First-principles data

According to r²SCAN+rVV10, an unsupported (111) nanosheet comprising 5 cationic layers of orthorhombic Pca21-HfO2 (polar c axis, -1.5% in-plane biaxial strain, 1 OH⁻ on the P+ face and 1 H⁺ on the P− face per 44 Å²) (remark: not checked against measurements; sensitive to the arrangement of H; the k-mesh can miss a band edge) has an electron affinity of the P+ face measured from the bulk E_C of 1.95 eV and a bulk-based EA of the negatively polarized surface of 1.64 eV.
According to one-shot HSE06 on r²SCAN+rVV10 orbitals and geometries, a T-phase (P42/nmc) ZrO2 (112) film with 8 layers of metal ions and vacuum on both sides (planes indexed using lattice constants 3.6, 3.6, 5.2 Å, after adsorption of 4 H2O on each face of the 37 Å² cell) (remark: not checked against measurements; it may have no barrier to the lower form; sensitive to the arrangement of H; only metastable; the k-mesh can miss a band edge) has an electron affinity (EA) based on the bulk conduction band edge, averaged over the top and bottom surfaces of 1.29 eV.
At the r²SCAN+rVV10 level, a freestanding Hf0.5Zr0.5O2 membrane with (100) faces and 6 cation layers, derived from the monoclinic P21/c polymorph (ordering: alternating Hf/Zr planes, biaxial strain: +1.5%, adsorbates: none) (remark: not checked against measurements; the k-mesh can miss a band edge) shows an electron affinity (EA) based on the bulk conduction band edge, averaged over the top and bottom surfaces of 3.67 eV.